According to PBEsol, PdAuSnSb (P3m1) has an elastic Debye temperature of 203.9 K.
According to PBEsol, Bi2Mg2Ca (P-3m1) (P = 2 GPa) has an elastic Debye temperature of 227.7 K.
At the r2SCAN level, Mo2Ti (I4/mmm) shows an elastic Debye temperature of 433.1 K.
At the PBEsol level, alpha-gallium mononitride shows an elastic Debye temperature of 619.0 K. Experiment gives GaN (P63mc) a Debye temperature of 600 K (298 K).
According to PBEsol, PbBaSe2 (P4/mmm) has an elastic Debye temperature of 194.9 K.
According to PBEsol, AlRhRuW (P4mm) has an elastic Debye temperature of 452.2 K.
According to PBEsol, Al2CuRu (P4/mmm) has an elastic Debye temperature of 510.2 K.
According to PBEsol, breithauptite (NiSb) (P63/mmc) has an elastic Debye temperature of 328.6 K.
At the LDA level, PbSc3S4 (Pm-3m) shows an elastic Debye temperature of 393.5 K.
According to PBEsol, HfMoSi (P3m1) has an elastic Debye temperature of 280.4 K.
At the r2SCAN level, ZrWC (P3m1) shows an elastic Debye temperature of 422.9 K.
At the PBEsol level, Zn2SO (P-4m2) shows an elastic Debye temperature of 361.3 K.
According to PBEsol, TiVC (R3m) has an elastic Debye temperature of 439.5 K.
At the PBEsol level, GaAlAu (R-3m) (superlattice, 2/2 stacking) shows an elastic Debye temperature of 233.5 K.
At the PBEsol level, CaHg2 (P6/mmm) shows an elastic Debye temperature of 164.9 K.
According to r2SCAN, Nb2CSi (P-6m2) has an elastic Debye temperature of 458.7 K.